Calculations on Cs2NaOsO6 in P1 with HSE06 yield a theoretical band-gap energy of 2.84 eV. Calculations on Y5Sb3O14 in Pm with r2SCAN yield a volume per atom of 13.5 Å³/atom. Calculations on Cu4AuPO4 in P1 with r2SCAN+rVV10 (remark: the magnetic order is undecided) yield a magnetic moment of 0.02 Bohr magnetons per atom. With r2SCAN, we obtain for ZnNbF6 in P42/m (remark: the magnetic order is undecided) a magnetic moment of 0.12 Bohr magnetons per atom. Calculations on Mg5CrAs4 in Pm with r2SCAN+rVV10 yield a largest atomic magnetic moment of 3.50 Bohr magnetons, a magnetisation μ0M of 0.23 T, an absolute value of the spin polarization at EF of 100 % and an energy change from FM to the most stable non-FM ordering of 14.8 meV per magnetic atom. Calculations on Cu4MoO5 in Cm with r2SCAN yield a theoretical band-gap energy of 0.80 eV. Calculations on BaSnRuO5 in Pmma with r2SCAN yield a magnetic moment of 0.00 Bohr magnetons per atom. Calculations on Au2SnO4 in C2/c with r2SCAN+rVV10 yield a magnetic moment of 0.00 Bohr magnetons per atom. With HSE06, with r2SCAN's spin-orbit correction, we obtain for Ba4As2Te in P-4 a theoretical bandgap of the PV cell absorber of 1.60 eV. With r2SCAN, we obtain for NaCaAlIrO6 in P4/n a volume per atom of 10.6 Å³/atom. With r2SCAN+rVV10, we obtain for VSI in P21/m (remark: the magnetic order is undecided) a largest atomic magnetic moment of 1.74 Bohr magnetons, a magnetisation μ0M of 0.30 T and an energy change from FM to the most stable non-FM ordering of 1 meV per magnetic atom. Calculations on Ru3Se5F2 in Pca21 with r2SCAN+rVV10 yield a magnetic moment of 0.02 Bohr magnetons per atom. With r2SCAN+rVV10, we obtain for BiRuTaO7 in P1 (no spin) a ΔHf of -1.76 eV/atom. With r2SCAN, we obtain for Ti3CrC in P21/m a ΔHf of -0.39 eV/atom. Calculations on La2Ni2Se5 in P21/c with r2SCAN+rVV10 yield a ΔHf of -1.41 eV/atom. Calculations on CuCoB2O5 in P-1 with r2SCAN+U yield a ΔHf of -1.91 eV/atom.